Calculated properties

Q: What does rev-vdW-DF2 give for NH adsorbed at the bare (100) face of cubic TaN, distorted (intact molecule, surface coverage 0.65 nm^-2) (remark: the thin slab distorts; the surface is metastable, as it has a lower form)?
A: The shortest bond from adsorbate N to surface Ta is 1.78 Å.